Computed values

NiBeP in Pnma, (201) surface, no spin by r2SCAN (remark: perhaps lowered by a distortion) => surface energy 0.9 J m-2
LaPd3Si2 (001) in C2/m by r2SCAN => surface energy 1.4 J m-2